Simulation summary

Calculations on Si3C (P3m1) with DFT-PBEsol yield a cell length a of 3.385 Å and a c of 17.90 Å. Calculations on WMoSe$_{3}$Te (P3m1) with rev-vdW-DF2 yield a cell length a of 3.359 Å and a c of 26.64 Å. Calculations on an As dopant on a Sn site in tin monocarbide (Pnnm) (dopant: As, 6.25%) with DFT-PBEsol yield a cell length a of 5.862 Å, a cell length b of 6.207 Å, a c of 3.519 Å, an average distance from the dopant site to its 3 nearest neighbors of 2.092 Å and a relative change in volume per atom of -1.249 %. With DFT-PBEsol, we obtain for WSiC$_{2}$ (P3m1) a cell length a of 3.088 Å and a c of 5.583 Å. With DFT-PBEsol, we obtain for HfZrAl$_{6}$ (I4mm) a cell length a of 3.977 Å, a c of 17.12 Å, a D$_{calc}$ of 5.294 g/cm3, a mean NN distance of 2.813 Å and a minimum atomic pair distance r$_{min}$ of 2.812 Å. Calculations on a Bi dopant on a Zr site in cubic zirconium monocarbide (1 out of 16) with DFT-r2SCAN yield a cell length a of 4.741 Å, an average distance from the dopant site to its 6 nearest neighbors of 2.470 Å and a relative change in volume per atom of 1.784 %. Calculations on Sn4Ge2Se3Te3 (Pm) with DFT-PBEsol yield a cell length a of 7.319 Å, a cell length b of 4.229 Å and a c of 10.52 Å. Calculations on ZrTiSn$_{2}$S$_{8}$ (P3m1) with PBE+D3(BJ) yield a cell length a of 3.592 Å and a c of 22.86 Å. With DFT-PBEsol, we obtain for a Sb dopant on a S site in cubic zinc(II) sulfide (1 out of 16) a cell length a of 5.402 Å, an average distance from the dopant site to its 4 nearest neighbors of 2.526 Å and a relative change in volume per atom of 2.442 %. Calculations on calcium disilicide (C2/m) with DFT-r2SCAN yield a cell length a of 6.644 Å, a cell length b of 3.836 Å and a c of 5.728 Å. With DFT-PBE, we obtain for Zn substituting for Al in B2 CoAl (Pm-3m) (12.5% Zn) a cell length a of 2.854 Å, an average distance from the dopant site to its 8 nearest neighbors of 2.484 Å and a relative change in volume per atom of 0.171 %. With DFT-PBEsol, we obtain for ZrRuSi$_{2}$ (Pmc2$_{1}$) a cell length a of 3.031 Å, a cell length b of 7.058 Å, a c of 5.816 Å, a D$_{calc}$ of 6.631 g/cm3, a mean NN distance of 2.489 Å and a minimum atomic pair distance r$_{min}$ of 2.390 Å. With DFT-PBE, we obtain for InAlN2 (Pmc21) a cell length a of 3.321 Å, a cell length b of 5.812 Å and a c of 5.420 Å. Calculations on a W dopant on a Nb site (site 3 of 3) in TaNbCN (Pm) (1 out of 6) with DFT-PBEsol yield a cell length a of 4.440 Å, a cell length b of 4.390 Å, a c of 6.953 Å, an average distance from the dopant site to its 6 nearest neighbors of 2.194 Å and a relative change in volume per atom of -0.384 %. With DFT-PBEsol, we obtain for an In dopant on a Sn site in SnSi$_{5}$C$_{6}$ (P3m1) (1 out of 4) a cell length a of 3.149 Å, a c of 15.65 Å, an average distance from the dopant site to its 4 nearest neighbors of 2.125 Å and a relative change in volume per atom of -0.192 %. Calculations on a Sb dopant on a Se site in rhombohedral silver bismuth diselenide (R$\bar{3}$m) (dopant: Sb, 25%) with DFT-PBEsol yield a cell length a of 4.084 Å, a c of 20.31 Å, an average distance from the dopant site to its 6 nearest neighbors of 2.971 Å and a relative change in volume per atom of 2.882 %.